First-principles data

Compound & Space group & Case & lab value & Theory & Result \\
\hline
tetragonal SrB2C2 & I4/mcm & - & - & r²SCAN & formation energy per atom -0.38 eV per atom \\
tetragonal Mg2Pd4SnSi & P4/mmm & - & - & r²SCAN & minimum plasma energy over polarizations 6.77 eV; planar-surface αs 32 %; negative of the ratio of the real to the imaginary part of the permittivity at 800 nm 2.22; reflectance (800 nm) 85 %; light transmittance τv of a layer of thickness 10 nm under daylight illumination 66 %; difference in %R between polarizations (λ = 800 nm) 20 points \\
tetragonal Cs3P7 & P4_1 & - & - & r²SCAN & ρ_calc 2.89 g cm⁻³; energy above the convex hull of competing phases -45 meV/atom; cohesive energy 3.13 eV per atom \\
monoclinic KAuS2 & C2/m & gap: HSE06, wavelength: 589, thickness: 500 & - & r²SCAN with spin-orbit coupling, by independent particles and with the shift to HSE06's gap & spread in the absorption edge across light polarizations with SOC 2.44 eV; α at 589 nm with spin–orbit interaction 0.00 per μm; solar cell efficiency limit η_max at 500 nm absorber thickness including spin-orbit interaction 7.5 %; ε∞ (IPA+SOC) 5.64 \\
K2RhGaH6 & Fm-3m & - & - & r²SCAN & formation energy per atom -0.24 eV per atom \\
tetragonal Ca2Cd3 & P4/mbm & wavelength: 633, thickness: 10 & - & GGA-PBE & chroma C* 6; planar-surface αs 28 %; light transmittance τv of a layer of thickness 10 nm under daylight illumination 44 %; photon-energy span of the hyperbolic band 0.00 eV; difference in %R between polarizations (λ = 633 nm) 22 points \\
tetragonal Sr2PdC3 & P4/mmm & - & - & r²SCAN & formation energy per atom -0.11 eV per atom \\
rhombohedral LiBiS2 & R-3m & temperature: 300, bands: hse06, carriers: holes, doping: 19 & - & perturbation theory (r²SCAN) & electronic relative permittivity εel provided to AMSET 8.7 \\
orthorhombic RbCaLu(CN2)F4 & Pnma & - & - & r²SCAN & formation energy per atom -2.74 eV per atom \\
trigonal CdMn2Br6 & P-31m & - & - & r²SCAN+U+rVV10 & maximum magnetic moment on an individual atom 4.57 μ_B; spontaneous magnetization 0.00 T; magnetic energy difference ΔE = E_other − EFM (lowest-energy other order) -1 meV per magnetic atom \\
Cs2Au & I4/mmm & - & - & r²SCAN & electrical resistivity at 300 K 43.7 micro-ohm cm \\
monoclinic CsAu(IO3)4 & C2 & - & - & at 0 K, r²SCAN & maximum clamped Pockels coefficient r^S 8.85 pm/V; best-direction ratio of clamped n³r to the dielectric constant along the field 8.14 pm/V; max. n³r^S 63.2 pm/V \\
marcasite-type FeP2 & Pnnm & - & - & r²SCAN & κL,max/κL,min (r2SCAN, 300 K) 1.2; lowest directional κL at 300 K (r2SCAN) 73.66 W/m-K; average relative linewidth ⟨Γ/ω⟩ at 300 K from the r2SCAN phonon Boltzmann equation 0.2 %; largest eigenvalue of κ_lat (r2SCAN, phonon BTE, T = 300 K) 88.93 W/m-K; phonon MFP at 50% of cumulative κL at 300 K from the Boltzmann transport equation with r2SCAN 65.4 nm; isotopically pure average lattice thermal conductivity at 300 K (r2SCAN, BTE) 82.56 W/m-K \\
orthorhombic Yb2Pd3Ge5 & Ibam & - & - & r²SCAN & formation energy per atom -0.66 eV per atom \\
chalcopyrite ZnSnAs2 & I-42d & start: r²SCAN & band gap = 0.7 eV & GW (G₀W₀@r²SCAN) & computed VBM–CBM gap 0.61 eV \\
trigonal HgPdCl6 & P-31c & - & - & r²SCAN+rVV10 & mean atomic volume 23.0 A^3/atom \\
cubic NbCu4Cd & F-43m & - & - & r²SCAN & maximum magnetic moment on an individual atom 0.43 μ_B; spontaneous magnetization 0.08 T; magnitude of the spin polarization at the Fermi level 62 %; magnetic energy difference ΔE = E_other − EFM (lowest-energy other order) 5.8 meV per magnetic atom \\
rhombohedral NaLi3N & R3m & - & - & r²SCAN+rVV10, from the optical spectrum & ħω_p (Drude) 2.83 eV \\
trigonal Rb2O & P-3m1 & - & - & HSE06 with spin-orbit coupling & computed VBM–CBM gap 1.54 eV \\
cubic Li2PtGa & F-43m & - & - & r²SCAN & intraband plasma energy at the r2SCAN level 7.56 eV; electrical resistivity of a square nanowire 8 nm wide at 300 K (r2SCAN) 21.4 micro-ohm cm; electrical resistivity due to phonon scattering at 77 K, calculated with Ziman's formula and the r2SCAN functional 1.49 micro-ohm cm; r2SCAN phonon-limited TCR at 300 K 0.37 % per K; electron mean free time in the Drude model at 300 K 9.8 fs; resistivity anisotropy ρ_max/ρ_min (r2SCAN) 1 \\
orthorhombic WO3 & P2_12_12_1 & - & WO3 (P21/c): formation enthalpy = -201.45 kcal/mol, or -2.1839 eV/atom (298 K, yellow form) & r²SCAN & formation energy per atom -2.29 eV per atom \\
triclinic Y3CuO6 & P-1 & - & - & r²SCANh & computed smallest direct gap 2.22 eV; ρ_calc 5.54 g cm⁻³ \\
rhombohedral (NO)(BrF6) & R3 & - & - & r²SCAN+D4 & mean atomic volume 14.6 A^3/atom \\
orthorhombic Sr(OH)2 & Pnma & - & - & HSE & computed smallest direct gap 6.09 eV \\